| formula | symmetry | theory | result |
|---|---|---|---|
| antimony triselenide | P21/c | the study of doping limits (r2SCAN+rVV10, against HSE06's band edges) | p-type doping limit relative to the valence band maximum 0.26 eV; n-type doping limit below the conduction band minimum 0.11 eV |
| chalcopyrite zinc silicon phosphide | - | the study of doping limits (r2SCAN, against HSE06's band edges) | p-type doping limit relative to the valence band maximum -0.08 eV; n-type doping limit below the conduction band minimum -0.06 eV; larger of the doping-limit offsets E_C − E_lim(n) and E_lim(p) − E_V -0.06 eV |
| MgLi4Ge2Se7 | Cc | the study of doping limits (r2SCAN, against HSE06's band edges) | p-type doping limit relative to the valence band maximum 0.75 eV; n-type doping limit below the conduction band minimum 1.21 eV; min(n-type doping limit below CBM, p-type doping limit above VBM) 0.75 eV |
| TiThO4 | I41/amd | the study of doping limits (r2SCAN, against HSE06's band edges) | p-type doping limit relative to the valence band maximum 1.25 eV |